Within r2SCAN, Eu1 Ir1 Sn2 [Cmcm] is found to have a log moment slope with log volume of 0.03 and a hydrostatic bulk modulus of 73.2 GPa.

As measured, TiTe2 (P-3m1) has a formation enthalpy of -50.9 kcal/mol. Within r2SCAN+rVV10, 1T-titanium ditelluride is found to have a formation energy of -0.83 eV/atom.